Simulation summary

Crystal & Space group & Case & Method & Remark & Result \\
\hline
amorphous InGaZnO4 (cooled at 3 K/ps) & - & O atom (bonded to 1 In, 1 Ga and 1 Zn; to 1 In, 1 Ga and 2 Zn without the defect; 3.56 Å from the defect) at interstitial H (charge +1; as a hydroxyl; nearest metals Zn at 2.3 Å, Zn at 2.4 Å, Zn at 2.5 Å, Ga at 2.6 Å and In at 2.9 Å) & HSE06 on r2SCAN geometries & such values missed their lab check; a learned potential made the glass; includes a lasting rearrangement of the glass & quadrupole coupling C_Q of ¹⁷O 4.76 MHz \\
wet-etch step cleaving the Ge-H bond of Ge(SiH$_3$)$_3$-H (SiGe cluster model) with OH⁻ and N(CH$_3$)$_4$⁺ in water & - & 3 additional explicit water molecules, 1 M preassociated etchant, direct pathway without adduct formation & ωB97M-V/C-PCM//B3LYP-D4 & this method missed its lab check; no saddle was found, so a constrained structure stands in for it & Gibbs energy of the first transition state relative to the separated reactants (Ge-O forms and Ge-H breaks, 25 °C) 120.3 kJ/mol \\
Nb(NH$_2$)F$_4$ + NH$_3$ → Nb(NH$_2$)$_2$F$_3$ + HF (gas-phase protonolysis) & - & - & ωB97X-D3(BJ) & - & Nb-F distance (reacting bond in the first reactant) 1.85 Å; Nb-F Mayer bond order (reacting bond in the first reactant) 0.92; Hirshfeld charge on the Nb in the first reactant 1.08 e; H-N distance (reacting bond in the second reactant) 1.01 Å; H-N Mayer bond order (reacting bond in the second reactant) 1.00 \\
amorphous Ga-Zn oxide (Ga:Zn = 5:1) & - & 102 O atoms, defect-free, quenched sample 4 & r²SCAN & not checked against measurements; a learned potential made the glass & mean initial-state O 1s binding-energy shift (of the 30 bonded to 2 Ga and 1 Zn, relative to the mean of all) -0.08 eV; mean initial-state O 1s binding-energy shift (of the 4 bonded to 2 Ga and 2 Zn, relative to the mean of all) 0.26 eV; mean initial-state O 1s binding-energy shift (of the 54 bonded to 3 Ga, relative to the mean of all) 0.03 eV; mean initial-state O 1s binding-energy shift (of the 8 bonded to 3 Ga and 1 Zn, relative to the mean of all) 0.10 eV; mean initial-state O 1s binding-energy shift (of the 3 bonded to 4 Ga, relative to the mean of all) 0.56 eV \\
a-In-Ga-O (cation ratio In:Ga = 1:2) & - & O atom (bonded to 2 In and 1 Ga; 2.54 Å from the defect) at an O vacancy (charge +2; the missing O was bonded to 1 In and 2 Ga; nearest metals In at 2.4 Å, Ga at 2.5 Å, Ga at 2.6 Å, Ga at 2.8 Å and Ga at 3.2 Å) & LAK on r2SCAN geometries & such values missed their lab check; a learned potential made the glass; includes a lasting rearrangement of the glass & quadrupole coupling C_Q of ¹⁷O 3.87 MHz \\
Ru & No. 225 & compression ∥ [111], all other σ$_{ij}$ = 0 & PBEsol & - & true compressive stress (at 0.8% compressive strain) 5.14 GPa; true compressive stress (at 2% compressive strain) 13.4 GPa; true compressive stress (at 4% compressive strain) 28.6 GPa \\
hydroxylated rutile SnO$_2$(110) with 4.7 terminal and 4.7 bridging OH groups per nm² & - & reaction O-H* + InCp → O-In* + CpH (first ligand exchange), periodic surface cell, 1.29 nm² & transition-state theory on r2SCAN+rVV10 & this method missed its lab check on barriers; a higher saddle may lie on the way; sensitive to the slab's thickness; the path was followed in a higher electronic state & log10 of the rate constant of crossing the barrier in s⁻¹ (from the adsorbed state, 100 °C) 3.5; log10 of the rate constant of crossing the barrier in s⁻¹ (from the adsorbed state, 200 °C) 5.8; log10 of the rate constant of crossing the barrier in s⁻¹ (from the adsorbed state, 300 °C) 7.3; log10 of the rate constant of crossing the barrier in s⁻¹ (from the adsorbed state, 400 °C) 8.3 \\
Si(110) with adsorbed H covering the rest of the surface & - & band of the antisymmetric deformation of CH3 bonded to Ga (mixed with the antisymmetric deformation of CH3 bonded to Si; 4 modes per cell) at the reacting site after the step Ga(CH3)3(g) → Ga(CH3)2* + CH3* (at two bonded surface atoms (bare Si and bare Si)), supercell cross-section 1.3 nm² & rev-vdW-DF2 & the product may have lower forms & harmonic wavenumber (intensity-weighted mean) 1397 cm-1 \\